Computed values

HSE06 predicts that the O-Hf pair (Oᵢ–Hf_In) in bixbyite In₂O₃ (lowest-energy structure taken separately for each charge) (remark: not checked against measurements) has a transition level above the valence band top at a hydrostatic volume change of -1.5% (+1/-1) of 2.073 eV, a transition level above the valence band top at a hydrostatic volume change of +1.5% (+1/-1) of 2.074 eV, a transition level above the valence band top at -2% biaxial strain in the (001) plane in the most favourable orientation (+1/-1) of 2.075 eV, a transition level above the valence band top at +2% biaxial strain in the (001) plane in the most favourable orientation (+1/-1) of 2.063 eV, a transition level above the valence band top at -1% strain under uniaxial stress along [110] in the most favourable orientation (+1/-1) of 2.064 eV and a transition level above the valence band top at +1% strain under uniaxial stress along [110] in the most favourable orientation (+1/-1) of 2.070 eV. HSE06 predicts that the O-Au pair (Oᵢ–Au_Si) in Si (lowest-energy structure taken separately for each charge) has a transition level above the valence band top at a hydrostatic volume change of -1.5% (0/-1) of 0.718 eV, a transition level above the valence band top at a hydrostatic volume change of +1.5% (0/-1) of 0.728 eV, a transition level above the valence band top at -2% biaxial strain in the (001) plane in the most favourable orientation (0/-1) of 0.708 eV, a transition level above the valence band top at +2% biaxial strain in the (001) plane in the most favourable orientation (0/-1) of 0.540 eV, a transition level above the valence band top at -1% strain under uniaxial stress along [110] in the most favourable orientation (0/-1) of 0.622 eV and a transition level above the valence band top at +1% strain under uniaxial stress along [110] in the most favourable orientation (0/-1) of 0.698 eV. HSE06 gives the Zr-Al pair (Zr_La–Al_La) in hexagonal La₂O₃ (lowest-energy structure taken separately for each charge) (remark: not checked against measurements) a transition level above the valence band top at a hydrostatic volume change of -1.5% (+1/-1) of 4.675 eV, a transition level above the valence band top at a hydrostatic volume change of +1.5% (+1/-1) of 4.647 eV, a transition level above the valence band top at -2% biaxial strain in the (001) plane (+1/-1) of 4.805 eV, a transition level above the valence band top at +2% biaxial strain in the (001) plane (+1/-1) of 4.457 eV, a transition level above the valence band top at -1% strain under uniaxial stress along [100] in the most favourable orientation (+1/-1) of 4.631 eV and a transition level above the valence band top at +1% strain under uniaxial stress along [100] in the most favourable orientation (+1/-1) of 4.607 eV. HSE06 predicts that the H-S pair (Hᵢ–S_O) in monoclinic HfO₂ (lowest-energy structure taken separately for each charge) (remark: not checked against measurements) has a transition level above the valence band top at a hydrostatic volume change of -1.5% (+1/-1) of 4.083 eV, a transition level above the valence band top at a hydrostatic volume change of +1.5% (+1/-1) of 4.062 eV, a transition level above the valence band top at -2% biaxial strain in the (001) plane (+1/-1) of 4.093 eV, a transition level above the valence band top at +2% biaxial strain in the (001) plane (+1/-1) of 4.048 eV, a transition level above the valence band top at -1% strain under uniaxial stress along [100] (+1/-1) of 4.106 eV and a transition level above the valence band top at +1% strain under uniaxial stress along [100] (+1/-1) of 4.014 eV. HSE06 predicts that Ta on Zr's site next to interstitial H in monoclinic ZrO2 [P21/c] (in its lowest form at each charge) (remark: the supercell may bias an open shell's anisotropy; not checked against measurements) has a transition level above the valence band top at a hydrostatic volume change of -1.5% (0/-1) of 5.005 eV, a transition level above the valence band top at a hydrostatic volume change of +1.5% (0/-1) of 4.911 eV, a transition level above the valence band top at -2% biaxial strain in the (001) plane (0/-1) of 5.136 eV, a transition level above the valence band top at +2% biaxial strain in the (001) plane (0/-1) of 4.807 eV, a transition level above the valence band top at -1% strain under uniaxial stress along [100] (0/-1) of 5.003 eV and a transition level above the valence band top at +1% strain under uniaxial stress along [100] (0/-1) of 4.890 eV. HSE06 gives the N-La pair (N_O–La_Zr) in HfZrO₄ [Pc] (ordered alloy, lowest-energy configuration for each charge state) (remark: the supercell may bias an open shell's anisotropy; its two charges lie on unlike sites or axes; a charge isn't stable at this strain; not checked against measurements) a transition level above the valence band top at a hydrostatic volume change of -1.5% (+2/+1) of 1.841 eV and a transition level above the valence band top at -1% strain under uniaxial stress along [100] (+2/+1) of 1.902 eV. HSE06 predicts that In on Al's site in α-Al2O3 [R-3c] (in its lowest form at each charge) (remark: the supercell may bias an open shell's anisotropy; not checked against measurements) has a transition level above the valence band top at a hydrostatic volume change of -1.5% (+1/0) of 0.225 eV, a transition level above the valence band top at a hydrostatic volume change of +1.5% (+1/0) of 0.275 eV, a transition level above the valence band top at -2% biaxial strain in the (001) plane (+1/0) of 0.127 eV, a transition level above the valence band top at +2% biaxial strain in the (001) plane (+1/0) of 0.186 eV, a transition level above the valence band top at -1% strain under uniaxial stress along [100] in the most favourable orientation (+1/0) of 0.231 eV and a transition level above the valence band top at +1% strain under uniaxial stress along [100] in the most favourable orientation (+1/0) of 0.253 eV. HSE06 predicts that the B-As pair (B_Ga–As_Ga) in GaAs (lowest-energy structure taken separately for each charge) has a transition level above the valence band top at a hydrostatic volume change of -1.5% (+1/0) of 0.746 eV, a transition level above the valence band top at a hydrostatic volume change of +1.5% (+1/0) of 0.729 eV, a transition level above the valence band top at -2% biaxial strain in the (001) plane in the most favourable orientation (+1/0) of 0.613 eV, a transition level above the valence band top at +2% biaxial strain in the (001) plane in the most favourable orientation (+1/0) of 0.516 eV, a transition level above the valence band top at -1% strain under uniaxial stress along [110] in the most favourable orientation (+1/0) of 0.663 eV and a transition level above the valence band top at +1% strain under uniaxial stress along [110] in the most favourable orientation (+1/0) of 0.646 eV. HSE06 gives the Mn-Mg pair (Mn_Ga–Mg_Ga) in GaN (lowest-energy structure taken separately for each charge) (remark: not checked against measurements) a transition level above the valence band top at a hydrostatic volume change of -1.5% (+1/0) of 0.893 eV, a transition level above the valence band top at a hydrostatic volume change of +1.5% (+1/0) of 0.863 eV, a transition level above the valence band top at -2% biaxial strain in the (001) plane (+1/0) of 0.921 eV, a transition level above the valence band top at +2% biaxial strain in the (001) plane (+1/0) of 0.703 eV, a transition level above the valence band top at -1% strain under uniaxial stress along [100] in the most favourable orientation (+1/0) of 0.819 eV and a transition level above the valence band top at +1% strain under uniaxial stress along [100] in the most favourable orientation (+1/0) of 0.797 eV.